First-principles data

At the BEEF-vdW level, Mg substituting for Sn in Ag6SnSb (P4/mmm) (1 in 4) (remark: doubtful: it includes the strain energy of another functional's geometry) shows a substitutional energy of -0.34 eV.
According to HSE12s, the (110) surface of Sc5Co4Sn (P4/mmm) (4.3 Å film) (remark: doubtful) has a workfunction of 3.39 eV.
According to PBEsol, BaSrRu₂Te₂O₁₂ (C2, #5) has an atomic volume of 14.7 Å³/atom.
At the r2SCAN+SOC level, Al(Ge) in Sn₂GeSi₉ (P3m1, #156) (1 of 4 replaced) shows a N(E) within ~0.4 eV of EF of 0.086 states/eV per atom.
According to LDA, Pt(Ni) in PdNiZn₅ (P4/mmm, #123) (1 of 4 replaced) has a N(E) within ~0.4 eV of EF of 0.318 states/eV per atom.
According to LDA, the (001) surface of CoGe (Pnma) (12.1 Å film) has a N(E) within ~0.2 eV of EF of 0.780 states/eV per atom.
According to r2SCAN, Rb₃BiS₄ (I4̄3m, #217) has a me* of 1.01 m0.
At the HISS level, the Sc₄FeCo₃(100) surface (I4/mmm, #139) (8.7 Å thick film) (remark: doubtful) shows a spin polarization P close to the Fermi level of 44.20 %.
At the LDA level, V(Pb)⁰ in RbPbAs (P6₃mc, #186) (relative to the pure elements, supercell of 24 atoms) (remark: doubtful: it includes the strain energy of another functional's geometry) shows an energy of formation of 2.39 eV.
According to PBEsol+DMFT, v(Zn)⁰ in V₂ZnN (R3̄m, #166) (periodic cell with 28 atoms) has a max. long-lived d moment (PM state) of 0.215 μB and a maximum short-time (τ = 0) d-shell moment of 1.877 μB.
At the HSE06 level, the LaZnAl(110) surface (C2/m, #12) (3.9 Å thick film) shows a N(E) within ~0.2 eV of EF of 0.892 states/eV per atom.
At the PBEsol level, Be₂Si₂As₃P (Pm, #6) shows a transverse acoustic velocity vT in polycrystalline form of 3.933 km/s and a Debye temperature from elastic constants of 491.2 K.